Simulation summary

hybrid DFT (HSE06) gives substitutional O on the N site near the interface of Al₂O₃ on GaN(0001) (1.1 Å into the GaN from interface 2 (N-face (000-1) GaN against Al₂O₃), site bonded to 1 Al + 3 Ga) (remark: one site in one model) a total spin magnetic moment (q = -1) of 0.00 μB, a nearest-neighbor distance of the O atom, to Al, charge state -1 of 1.785 Å and an IAO atomic charge of O for the defect in charge state -1 of -0.83 e.

hybrid DFT (HSE06) gives an O vacancy near the interface of monoclinic ZrO2(001) on amorphous SiO2 (0.8 Å into the monoclinic ZrO2 from interface 2, at a site bonded to 2 Zr) (remark: one site in one model) a total spin magnetic moment (q = +1) of 1 μB, a shortest Zr–Zr internuclear distance across the vacancy with defect charge q = +1 of 3.85 Å and a maximum on-site spin moment from Hirshfeld partitioning, on Zr, charge state +1 of 0.45 μB.

hybrid DFT (HSE06) gives Zn_Hf near the a-HfO₂/a-InGaZnO₄ interface (1.3 Å deep in the a-HfO₂ layer measured from interface 2, bonded to 6 O) (remark: one site in one model) a total spin magnetic moment (q = -1) of 1 μB, a nearest-neighbor distance of the Zn atom, to O, charge state -1 of 1.960 Å, an IAO atomic charge of Zn for the defect in charge state -1 of 1.52 e and a maximum on-site spin moment from Hirshfeld partitioning, on O, charge state -1 of 0.72 μB.

hybrid DFT (HSE06) gives a Ga dangling bond (backed by three N) with added SH near the interface of SiO2 on the polar faces of GaN (0.6 Å into the GaN from interface 1, the Ga face, (0001), of GaN against SiO2) (remark: one site in one model; the passivant also bonds to other atoms; its depth differs with its charge) a total spin magnetic moment (q = 0) of 0.00 μB.

hybrid DFT (HSE06) predicts that the near-interfacial C-on-O defect (H added) in Al₂O₃ (amorphous) on In₂O₃(001) (bixbyite) (2.5 Å from interface 1, on the bixbyite In₂O₃ side) (remark: one site in one model; the passivant doesn't stay bonded at the defect; its depth differs with its charge) has a total spin magnetic moment (q = +4) of 1 μB and a maximum on-site spin moment from Hirshfeld partitioning, on In, charge state +4 of 0.32 μB.

hybrid DFT (HSE06) predicts that an O vacancy with 2 N in place of 2 O beside it near the interface of amorphous La2O3 on amorphous SiO2 (0.5 Å into the amorphous La2O3 from interface 1) (remark: one site in one model) has a total spin magnetic moment (q = +2) of 0.00 μB.

hybrid DFT (HSE06) gives carbon on the oxygen site with added hydrogen near the interface of a-HfO₂ on a-In₃GaZn₂O₈ (in the amorphous In₃GaZn₂O₈, 2.5 Å away from interface 1) (remark: one site in one model; the passivant doesn't stay bonded at the defect; its depth differs with its charge) a total spin magnetic moment (q = +7) of 0.00 μB.

HSE06-D3(BJ) on r2SCAN+rVV10 geometries gives one Cl atom on free-standing graphene with a six-atom hole (one ring) (where it lands) a total spin magnetic moment of 1 μB, a largest antiparallel atomic moment, magnitude in the PAW sphere of 0.56 μB and a maximum atomic magnetic moment, absolute value integrated over the PAW sphere of 0.57 μB.

rev-vdW-DF2 on r2SCAN+rVV10 geometries predicts that single O₂ molecule + free-standing graphene with an O-substituted divacancy (4 rim atoms replaced by O) (at the transition state for permeation) has a total spin magnetic moment of 2 μB.

hybrid DFT (HSE06) gives interstitial H near the interface of SiO2 on Si0.5Ge0.5(001) strained to Si (8.6 Å into the Si0.5Ge0.5 from interface 1, bonded to 1 Ge + 1 Si at charge +1, bonded to 1 Si at charge -1) (remark: one site in one model) a total spin magnetic moment (q = 0) of 1 μB, a nearest-neighbor distance of the H atom, to Si, charge state 0 of 1.571 Å, an IAO atomic charge of H for the defect in charge state 0 of -0.09 e and a maximum on-site spin moment from Hirshfeld partitioning, on Ge, charge state 0 of 0.27 μB.

HSE06+D3(BJ) predicts that S_O near the amorphous HfO₂/MoS₂ monolayer heterointerface (5.5 Å deep in the a-HfO₂ layer measured from interface 2, bonded to 3 Hf) (remark: one site in one model; its depth differs with its charge) has a total spin magnetic moment (q = +2) of 0.00 μB, a nearest-neighbor distance of the S atom, to O, charge state +2 of 1.668 Å and an IAO atomic charge of S for the defect in charge state +2 of 0.18 e.

hybrid DFT (HSE06) predicts that Ta on Hf's site near the interface of monoclinic HfO2(001) on amorphous SiO2 (m-HfO₂, 1.0 Å from interface 2, 7×O coordination) (remark: one site in one model) has a total spin magnetic moment (q = -1) of 2 μB, a nearest-neighbor distance of the Ta atom, to O, charge state -1 of 1.977 Å, an IAO atomic charge of Ta for the defect in charge state -1 of 1.34 e and a maximum on-site spin moment from Hirshfeld partitioning, on Ta, charge state -1 of 1.17 μB.

hybrid DFT (HSE06) gives an O dangling bond (backed by one Ge) with F in place of the O near the interface of GeO2 on Ge(001) (in the amorphous GeO₂, 5.0 Å away from interface 2) (remark: one site in one model) a total spin magnetic moment (q = 0) of 0.00 μB, a nearest-neighbor distance of the F atom, to Ge, charge state 0 of 1.704 Å and an IAO atomic charge of F for the defect in charge state 0 of -0.52 e.

hybrid DFT (HSE06) predicts that O_C–H complex near the SiO₂/4H-SiC(11-20) interface (d = 2.5 Å into 4H-SiC from interface 1) (remark: one site in one model) has a total spin magnetic moment (q = +1) of 0.00 μB.

hybrid DFT (HSE06) predicts that V_O with added F near the a-Al₂O₃/a-SiO₂ interface (in the amorphous Al₂O₃, 2.1 Å away from interface 1) (remark: one site in one model) has a total spin magnetic moment (q = 0) of 1 μB, a nearest-neighbor distance of the F atom, to Al, charge state 0 of 1.832 Å, an IAO atomic charge of F for the defect in charge state 0 of -0.51 e and a maximum on-site spin moment from Hirshfeld partitioning, on Al, charge state 0 of 0.39 μB.

hybrid DFT (HSE06) gives interstitial O near the interface of amorphous Al2O3 on amorphous InGa3Zn2O8 (2.2 Å into the amorphous InGa3Zn2O8 from interface 1, bonded to 1 Al + 1 In + 1 Zn at charge +2, bonded to 2 Al + 1 Ga + 1 Zn at charge -2) (remark: one site in one model; the defect moves or rebonds away from this site) a total spin magnetic moment (q = +2) of 2 μB, a nearest-neighbor distance of the O atom, to Al, charge state +2 of 1.765 Å, an IAO atomic charge of O for the defect in charge state +2 of -1.02 e and a maximum on-site spin moment from Hirshfeld partitioning, on O, charge state +2 of 0.99 μB.